First-principles data

At the DFT-PBEsol level, the (11-20) surface of KBiSSe (R3m) (8.3 Å film) shows a surface energy γ of 0.36 J m-2.
At the DFT-PBEsol level, the (001) surface plane of cubic BaIr₂ (#212) (t_film = 10.0 Å) shows a calculated Eg of 0.00 eV.
At the optB88-vdW level, a neutral aluminum-on-phosphorus antisite defect (Al_P) (next to 2 Al and 2 B) in monoclinic GaAl₃B₂P₆ (#5) (calculated in a cell of 36 atoms) shows a calculated maximum gap around the Fermi energy of 0.579 eV and a calculated highest occupied to lowest unoccupied eigenvalue gap of 0.579 eV.
According to DFT-PBEsol, sulfur incorporated on the oxygen sublattice (S_O) (site 1 of 6) in triclinic Y₄Zr₃O₁₂ (#2) (sublattice concentration 1/24) has a substitution energy of 3.50 eV.
According to DFT-r2SCAN, tungsten incorporated on the titanium sublattice (W_Ti) in hexagonal Ti₃Ir₂Sn₃ (#189) (sublattice concentration 1/9) has a substitution energy of 2.16 eV.
According to DFT-r2SCAN, the (110) surface plane of tetragonal Pd₄P (#88) (t_film = 3.6 Å) has a D(E) averaged from about 0.2 eV below to about 0.2 eV above EF of 0.559 states/eV per atom.
At the SevenNet-0 (machine-learned potential) level, a neutral thallium-site vacancy (V_Tl) in rhombohedral KTlCl₂ (#166) (relative to the pure elements, supercell of 28 atoms) shows a formation energy E_f of 1.27 eV.
At the MS2 level, monoclinic Ba₂Mg₂Au₂SiGe₃ (#5) (remark: doubtful: it includes the strain energy of another functional's geometry) shows a ΔH_mix relative to BaMgAuSi₂ (I4̄m2) and BaMgAuGe₂ (I4̄m2) of 3.141 meV/atom.